{"compound": "V2CaO4", "space_group": "P21/c", "system": "Va_{Ca} (q = 0) defect, Ca-rich", "method": "r²SCAN+U", "formation energy [eV]": 4.54}
{"compound": "Ga2InAu2 (0001)", "space_group": "P63/mmc", "system": "Ga termination above Au", "method": "r2SCAN", "work function [eV]": 4.11}
{"compound": "spinel CdY2S4 (111)", "system": "a half-occupied layer of Y termination above Cd, from the bulk band edges", "method": "r²SCAN+rVV10", "IP [eV]": 4.98}
{"compound": "Nb2Cs3Br9 (10-10)", "space_group": "P63/mmc", "system": "Br termination above a half-occupied layer of Cs and 4 Br", "method": "r²SCAN+rVV10", "mean tensile surface stress (τ11 + τ22)/2 [N/m]": 0.0}
{"compound": "AlInO3", "space_group": "P63/mmc", "system": "N_{O} defect, site 4f at 1/3 2/3 0.09", "method": "HSE06", "E(2+/0) - E_VBM [eV]": 1.09, "E_CBM - E(2+/0) [eV]": 2.96, "E(0/-) - E_VBM [eV]": 1.74, "E_CBM - E(0/-) [eV]": 2.31}
{"compound": "palladium triphosphide (PdP3)", "space_group": "Im-3", "system": "(211) surface, P termination above P, P and Pd2P2", "method": "r2SCAN", "work function [eV]": 4.93}
{"compound": "barium zirconate (BaZrO3)", "space_group": "R-3c", "method": "r²SCAN with HSE06 band edges", "p-type pinning energy E_pin(p) − E_VBM [eV]": 0.81, "n-type doping limit below the CBM [eV]": -0.66}
{"compound": "antimony trisulfide (Sb2S3)", "space_group": "P21/m", "method": "r²SCAN+rVV10", "distance between the nearest antimony and sulfur atoms [Å]": 2.46}
{"compound": "Ga4YLi (10-10)", "space_group": "P-6m2", "system": "2 Ga termination above 2 Ga", "method": "r2SCAN", "work function [eV]": 4.31}
{"compound": "molybdenum(III) oxide (Mo2O3)", "space_group": "R-3c", "method": "r²SCAN+U", "computed E_gap [eV]": 3.40}
{"compound": "gadolinium oxybromide (GdOBr)", "space_group": "P4/nmm", "system": "bromine–oxygen anti-site defect pair, charge: 0", "method": "r²SCAN+rVV10", "close anti-site pair energy [eV]": 6.40}
{"compound": "Ruddlesden–Popper Ti2Sr3O7", "system": "v_{Sr} migration, ion charge: 2, path: the easiest", "method": "HSE06 on a learned potential's paths", "Em [eV]": 1.69}
{"compound": "bismuth selenite (Bi2(SeO3)3)", "space_group": "P21/c", "system": "Mg_{Bi} defect, site 4e at 0.33 0.13 0.69, in the growth that favours it most", "method": "r²SCAN with HSE06 band edges", "midgap formation energy [eV]": 0.62}
{"compound": "FeCu3S4 (112)", "space_group": "I-42m", "system": "3.5 S (out of 4 S) termination above Cu3Fe", "method": "r2SCAN", "work function [eV]": 6.11}
{"compound": "α-dibismuth trimolybdenum dodecaoxide (010)", "system": "O termination above 5 O, from the bulk band edges", "method": "HSE06", "EA [eV]": 4.43}
{"compound": "Ga2SrSi2O8", "space_group": "C2/c", "system": "Mg_{Ga} defect, site 8f at 0.13 0.07 0.88", "method": "r²SCAN with HSE06 band edges", "remark": "further charges may be stable", "no-phonon line energy for electron trapping by the defect in charge state 0 [eV]": 3.80, "reorganisation energy λ for electron capture by a centre of charge 0 [eV]": 1.50, "mean phonon energy ħω for electron capture at q = 0 [meV]": 70, "classical CC-diagram barrier to nonradiative electron trapping by a defect of charge 0 [eV]": 0.88, "free-to-bound emission peak (radiative electron capture, initial q = 0) [eV]": 2.30, "emission linewidth at 300 K for electron capture by the 0 charge state [eV]": 0.82}